With DFT (r2SCAN), we obtain for a neutral missing Se atom (site 1 of 3) in ZnGa2SSe3 (P1) (35-atom supercell, elemental reference states) a formation enthalpy of 2.77 eV.
Calculations on the (11-20) facet of Co2NiAl (R3m) (6.4 Å thick film) with DFT (r2SCAN) (remark: doubtful) yield a WF of 4.41 eV.
With HSE12s, we obtain for the (110) surface of CsO (Cmce) (10.6 Å film) a conduction band minimum below the vacuum level of 0.72 eV.
With rVV10, we obtain for Cu replacing Mn in Mn2GeBr6 (C2/m) (substituted fraction x = 1/8) (remark: doubtful: it relaxed to a cell whose proportions differ from the given one's by over 8%) a substitutional energy of 1.45 eV.